When interstitial B in TaN (P-62m) (most stable site, B taken from α-rhombohedral B) is calculated with PBEsol on rescaled r2SCAN geometries (remark: not checked against measurements), the solution energy (without zero-point energy) is 3.31 eV.
When an excess Mo atom in non-crystalline GeSe (charge state +6, E_F at midgap, averaged over the lowest-energy site of each cell) is calculated with HSE06 on r2SCAN geometries (remark: not checked against measurements; a learned potential made the glass; charge or spin leaves the guest in some cells; an electronic state is unsure), the solution energy (against a free Mo atom) is -1.54 eV.
When I trapped at a vacancy of Hf in HfN (No. 225) (I with 6 N and 12 Hf neighbors, incl. vacancy formation, μ_I from HI with H₂ released, μ_Hf from pure Hf) is calculated with PBEsol on rescaled r2SCAN geometries (remark: not checked against measurements), the solution energy (without zero-point energy) is 9.07 eV and the solution energy (with zero-point energy from r2SCAN) is 9.08 eV.
When the point defect Be_Ta in TaC (No. 225) (chemical potentials bounded by the elemental phases or spontaneous vacancy formation, competing compounds not considered) is calculated with PBEsol on r2SCAN geometries (remark: not checked against measurements), the solution energy (Ta-rich, Be from bulk Be) is 2.11 eV and the solution energy (C-rich, Be from bulk Be) is 1.68 eV.
When the point defect Nᵢ in PtAl₂ (No. 225) (preferred site, N from NH₃ with H₂ evolution) is calculated with r2SCAN+rVV10 on rescaled r2SCAN geometries (remark: not checked against measurements; the lowest interstitial has a host atom off its site, which may take a high barrier to reach; in the undisturbed crystal it would dissolve less, bind to vacancies much more strongly and perhaps move faster), the solution energy (without zero-point energy) is 1.16 eV and the solution energy (with zero-point energy from r2SCAN) is 0.72 eV.
When the point defect Gaᵢ in MoP (No. 187) is calculated with PBEsol on r2SCAN geometries (remark: not checked against measurements), the solution energy (against bulk Ga) is 5.49 eV.
We ran PBEsol on r2SCAN geometries on the point defect Au_Al in RhAl (No. 221) (chemical potentials bounded by the elemental phases or spontaneous vacancy formation, competing compounds not considered) (remark: not checked against measurements) and found that its solution energy (Rh-rich, Au from bulk Au) is 0.17 eV and its solution energy (Al-rich, Au from bulk Au) is 2.11 eV.
When the point defect Pt_Si in ZrSi₂ (No. 63) (most favorable crystallographically distinct site) is calculated with optB86b-vdW on r2SCAN geometries (remark: not checked against measurements), the solution energy (against bulk Pt and bulk Si) is -0.91 eV.